According to GLLB-SC, a nanosheet of BiGa2SbTe6 (in-plane strain: +6%, biaxial) has a hole mass (harmonic mean over directions) of 0.563 m_e.
According to DFT (r2SCAN), nitratine (NaNO3) (space group R-3c) (remark: doubtful) has a hole mass (harmonic mean over directions) of 6.783 m_e.
According to DFT (r2SCAN), monoclinic La4O9Y2 (space group C2/m) (biaxially strained by -0.75% in the (100) plane) has a hole mass (harmonic mean over directions) of 1.759 m_e, an energy relative to the unstrained cell of 0.997 meV/atom and a mean in-plane stress, positive in tension of -1.293 GPa.
At the PBEsol+D3(BJ) level, Ga5AlN6 (space group R3) (+1% uniaxial strain along [0001], other dimensions held) shows a hole mass (harmonic mean over directions) of 0.508 m_e.
According to DFT (LDA), monoclinic AlGa2InP4 (space group Pm) (+2% uniaxial strain parallel to [001]) has a hole mass (harmonic mean over directions) of 0.230 m_e.
According to SCAN, TiNbNO3 (space group P21) (remark: doubtful) has a hole mass (harmonic mean over directions) of 1.169 m_e.
According to DFT (LDA), cubic cadmium sulfide (space group F-43m) has a hole mass (harmonic mean over directions) of 0.277 m_e and a highest zone-centre vibration of the computed cell of 300.8 cm⁻¹. As measured, CdS (wurtzite, zincblende) has a hole mass of 0.8 m_e (300 K).
According to DFT (PBEsol), BaSrZr2O6 (space group P4/mmm) (+3.6% biaxial strain in the (001) plane) (remark: doubtful) has a hole mass (harmonic mean over directions) of 1.305 m_e.
According to DFT (PBE), tetragonal Li2O6PTa (space group P4/m) (remark: doubtful) has a hole mass (harmonic mean over directions) of 2.323 m_e.
According to rSCAN, SiGeO4 (space group P21) (remark: doubtful) has a hole mass (harmonic mean over directions) of 3.598 m_e.
According to DFT (PBE), a nanosheet of Al3SSe2 (remark: doubtful) has a hole mass (harmonic mean over directions) of 2.950 m_e.
At the optB88-vdW level, W3MoSSe7 (space group P3m1) (+2% biaxial strain in the (0001) plane, other dimensions held) shows a hole mass (harmonic mean over directions) of 0.911 m_e.
According to DFT (r2SCAN), monoclinic O6Si2Ti (space group C2) (+1% (100) biaxial strain, out-of-plane dimension fixed) has a hole mass (harmonic mean over directions) of 2.640 m_e.
According to DFT (LDA), orthorhombic KO6ScSn2 (space group Amm2) has a hole mass (harmonic mean over directions) of 1.633 m_e.
According to GFN1-xTB (tight binding), 4H-silicon carbide (biaxially strained by -1% in the (10-10) plane) has a hole mass (harmonic mean over directions) of 1.049 m_e, an energy relative to the unstrained cell of 3.264 meV/atom and a mean in-plane stress, positive in tension of -4.677 GPa. Experimentally, unstrained SiC (4H, P63mc) has a hole mass of 1 m_e (density-of-states).
According to r²SCAN+D3(BJ), tetragonal O5ReSc2 (space group P4/n) has a hole mass (harmonic mean over directions) of 1.697 m_e.
According to rev-vdW-DF2, rhombohedral manganese phosphorus triselenide (MnPSe3) (space group R-3) (shear strain of +4.5% between the [11-20] and [1-100] directions) (remark: doubtful) has a hole mass (harmonic mean over directions) of 1.028 m_e.
According to vdW-DF, Cs2TiBrI5 (space group I4mm) (remark: doubtful) has a hole mass (harmonic mean over directions) of 0.905 m_e.
According to DFT (PBE), tetragonal Ba2O6PbZr (space group P4/mmm) (remark: doubtful) has a hole mass (harmonic mean over directions) of 1.148 m_e.
At the AM05 level, Zn2SeTe (space group P3m1) shows a hole mass (harmonic mean over directions) of 0.247 m_e, a shear modulus (Hill average) of 23.79 GPa, a Young's modulus (Hill average) of 63.18 GPa, an elastic constant C11 of 93.62 GPa and an elastic constant C12 of 47.15 GPa.
According to DFT (PBEsol), hexagonal AsK2Li (space group P63/mmc) has a hole mass (harmonic mean over directions) of 0.810 m_e.
According to RPBE, trigonal HgPb2STe2 (space group P3m1) has a hole mass (harmonic mean over directions) of 0.183 m_e.
At the MS2 level, rhombohedral CGa2S (space group R3m) (-2% uniaxial strain parallel to [0001]) shows a hole mass (harmonic mean over directions) of 0.280 m_e, an energy relative to the unstrained cell of 3.360 meV/atom and a uniaxial stress, positive in tension of -3.143 GPa.
At the DFT (r2SCAN) level, tetragonal Mg2O4SnZn (space group I4mm) (remark: doubtful) shows a hole mass (harmonic mean over directions) of 1.583 m_e.
At the DFT (LDA) level, monoclinic CsRbSc2Se4 (space group C2/m) (-1.5% uniaxial strain parallel to [001]) shows a hole mass (harmonic mean over directions) of 0.369 m_e.
According to WC, rhombohedral ordered Ge2.5Si0.5N4 (space group R-3m) has a hole mass (harmonic mean over directions) of 0.760 m_e.
According to DFT (PBEsol), matlockite-type BaFCl (space group P4/nmm) (at 4.5 GPa) has a hole mass (harmonic mean over directions) of 1.228 m_e.
At the WC level, monoclinic ordered Sn0.25Si0.75O2 (space group C2/m) (at a pressure of 3 GPa) shows a hole mass (harmonic mean over directions) of 1.336 m_e.
According to DFT (PBEsol), monoclinic GeO8PbSi2 (space group Pm) has a hole mass (harmonic mean over directions) of 4.198 m_e.
According to DFT (PBEsol), cubic O6SeW (space group Fm-3m) (remark: doubtful) has a hole mass (harmonic mean over directions) of 1.541 m_e.
At the DFT (PBEsol) level, orthorhombic BiHf2KO6 (space group Amm2) (at a pressure of 5 GPa) shows a hole mass (harmonic mean over directions) of 1.686 m_e.
At the DFT (r2SCAN) level, tetragonal Ba2Hf3O9Pb (space group P4/mmm) (at a pressure of 5 GPa) (remark: doubtful) shows a hole mass (harmonic mean over directions) of 1.563 m_e.